Simulation summary

formula	case	theory	remark	result
m-hafnium oxide	niobium atom occupying a hafnium lattice site neighboring a scandium atom occupying a hafnium lattice site, q = 0	r2SCAN meta-GGA	-	Bader charge on a single O atom at 4.1 Å from the defect centre -1.34 e
bare β-Ga2O3(010)	O atom (bonded to C, and to 2 Ga of the surface) of intact adsorbed HCOOH, coverage 0.73 per nm²	r²SCAN on r²SCAN+rVV10 geometries	the surface is metastable, as it has a lower form; at best metastable, as a reacted form is lower; a bond of the surface opens	Q_Bader of O (ground state) -1.23 e; QTAIM charge of O in the presence of the core hole, including the hole's charge -0.74 e; ΔN_Bader of the adsorbate (core-hole state minus ground state, overestimates charge transfer) 0.39